bare NiAl(110) surface, ordered monolayer of the sulfonic acid C8H18O3S (R-SO3H → RSO3* + ½ H2, R = octyl), Γ = 4.33 molecules nm⁻², 1/cell by BEEF-vdW on rev-vdW-DF2 geometries (remark: not checked against measurements) => per-molecule reaction energy ΔEr (from the uncoated surface and gaseous reactant, ΔEr < 0 favorable) -2.18 eV, work function of the bare surface 4.93 eV
solution-phase equilibrium H2PO4⁻ + [Bi(H2PO4)(H2O)7]²⁺ ⇌ [Bi(H2PO4)2(H2O)4]⁺ + 3 H2O (solvent: water), ligand, in any protonation state: phosphate by ωB97M-V/C-PCM//B3LYP-D4 with no outer waters (remark: the same calculation in ωB97M-V/SMD missed its lab check) => base-10 logarithm of the binding constant K at 25 °C 13.0
Cu (Fm-3m), Be diffusing by the vacancy mechanism, replacing copper, with a copper-site vacancy as its partner by optB86b-vdW on r²SCAN geometries (remark: the same calculation in r2SCAN missed its lab check on differences between solutes) => intrinsic diffusion activation energy (equilibrium vacancies) 1.68 eV, diffusion activation energy at constant vacancy concentration 0.54 eV
an intermediate of the gas-phase silylation Ta((CH3)3CN)(N(CH3)2)3 + SiHCl3 → Ta((CH3)3CN)(N(CH3)2)2(SiCl3) + HN(CH3)2, singlet, whose only reacting bonds are the old Ta-N and the new H-N by PBE0-D3(BJ)//ωB97X-D3(BJ) (remark: not checked against measurements) => ΔH_298 with respect to the isolated reactants -3.0 kJ mol⁻¹
polar orthorhombic Hf0.5Zr0.5O2 (space group 29) with a cation-site Ti fraction of 12.5%, (111) film, +2% biaxial strain, Hf14Zr14Ti4O64 SQS cell, homogeneous polarization switching via Pbcm with O crossing the cation planes by DFT (PBEsol) (remark: not checked against measurements) => activation barrier for ferroelectric switching 144.2 meV per formula unit, energy of the switched state referenced to the as-built state, dopants staying on the same sites 4.0 meV per formula unit, half the switched polarization along c 79.4 μC/cm2
palladium interstitial in amorphous Ru37Ta37N26, initially placed in the largest voids and relaxed, averaged over sites by r2SCAN meta-GGA (remark: a learned potential made the glass) => Pd Bader charge in the transition state for the lowest-barrier migration hop -0.48 e, Bader volume of Pd at the transition state of the easiest hop 17.4 Å^3, magnetic moment of Pd at the easiest hop's saddle 0 μB, first-neighbor distance of Pd at the saddle of the hop with the lowest activation energy 2.19 Å
SiO2 on the polar faces of 4H-SiC, O atom (bonded to 2 Si at 1.63 to 1.66 Å with an angle of 164°; 3.5 Å from the defect's centre; 1.0 Å into the amorphous SiO2 from the interface at the Si face (0001) of 4H-SiC) at an O vacancy with added F (charge 0; spin moment 1 μB; 1.0 Å into the amorphous SiO2 from the interface at the Si face (0001) of 4H-SiC) in a stack by HSE06 ΔSCF (remark: atoms' shifts narrowly missed their lab check; one small model of the interface; the mean of any spin-split line) => O 1s binding energy shift with respect to the same atom without the defect 0.05 eV
As2Se3 glass, reaction As-Se + NH3 → As-NH2 + H-Se of one molecule with one As-Se bond, attack on As bonded to 3 Se, cleaving one typical 2.42 Å bond to Se that bridges 2 As at 100° by r²SCAN+rVV10 (remark: barely checked against measurements; a learned potential made the glass; probably about 0.2 eV too low, to judge by coupled cluster on molecules) => E(TS) − E(free molecule) − E(empty glass) 1.43 eV, reaction barrier measured from the molecule's most stable state beside the bond 1.16 eV
cubic CeO2, Li atom occupying a Ce lattice site (Li_Ce) by HSE06 hybrid DFT (remark: a further charge may be stable) => most positive thermodynamically stable charge state 3 e, lowest stable charge state -3 e
bare Ti(0001) surface, surface Ti atom (bonded to 9 Ti, and to Cl and W of the adsorbate; 0.1 Å above the adsorbate-free surface's top heavy atom; one of 2 alike) beside the adsorbed product of the step WCl5 → WCl4* + Cl*, adsorbed at a surface density of 0.84 × 10¹⁴ per cm² by PBEsol ΔSCF on r²SCAN+rVV10 geometries (remark: its lab check passed, but had no case like this; the product may have lower forms) => Ti 2p3/2 binding energy (referenced to the Fermi level, calibrated to one measured line) 453.71 eV, XPS chemical shift of Ti 2p3/2 from the substrate component -0.03 eV
hafnon (HfSiO4), Ni atom occupying a Hf lattice site (Ni_Hf), lowest-energy configuration for each charge state by r2SCAN meta-GGA (remark: not checked against measurements) => V_rel (q = -2, EF = VBM) 2.3 Å^3, charge-state -2 relaxation volume, Fermi level pinned to the conduction band edge -5.6 Å^3
β-Ga2O3 (C2/m), K atom occupying a Ga lattice site (K_Ga), charge +1, spin 3/2, on the Ga site with 4 O at a mean 1.84 Å, about C1 symmetry, nucleus: O with 3 Ga at 1.86 to 1.99 Å, 5.31 Å from the atom with the most spin by HSE06 hybrid DFT (remark: a lower, rearranged state exists) => isotropic part of the ¹⁷O hyperfine tensor -13.9 MHz, uniaxial hyperfine constant b of the oxygen-17 nucleus (A∥ = a + 2b) -16.8 MHz, quadrupolar coupling constant χ of oxygen-17 2.71 MHz, η 0.53, spin density integrated over the atom's Voronoi cell 0.299 electrons, l = 0 projected spin population in the atom's PAW sphere 0.007 electrons
hydrogen interstitial (H_i) in a-In-Sn-Zn-O with In:Sn:Zn = 4:1:1, averaged over O sites coordinated by 2 In, 1 Sn and 1 Zn by r2SCAN meta-GGA (remark: a learned potential made the glass; not checked against measurements) => energy relative to the average O site, charge +1 0.17 eV
isolated O adatom on W(100) by r²SCAN+rVV10 (remark: the slab's magnetism may be an artefact) => d_min(adatom–W) at the saddle point of the lowest-energy hopping path 1.74 Å, saddle-point height over the outermost atom of the clean surface, lowest-energy hopping path 1.89 Å, q_Bader(TS), lowest-barrier hop -0.97 e, adatom spin moment magnitude (Hirshfeld) at the lowest-barrier hopping saddle point 0.00 μB
N substituting for O, with F added, near the a-HfO2/a-In2O3 interface, a-In2O3 side of interface 1, d = 0.6 Å by TASK (remark: one site in one model; shallow levels aren't counted; the defect moves or rebonds away from this site; a more oxidized form may be more stable; its depth differs with its charge) => thermodynamically stable charge state with EF at the valence band maximum of amorphous In2O3 4 e, stable charge state at the CBM of amorphous In2O3 -2 e
diamond:Si (Fd-3m host, 3.12% Si occupancy of the C sites, 5.5×10²¹ dopants per cm³), neutral dopants in a periodic supercell, undoped r2SCAN lattice parameters, without SOC by HSE06 on r²SCAN geometries (remark: not checked against measurements) => number of mobile carriers per dopant in the bands of the host 0.00, calculated band gap Eg of the undoped host 5.296 eV, calculated bandgap from the top of the filled bands to the bottom of the empty bands in the doped cell, on the sampled k-mesh 4.972 eV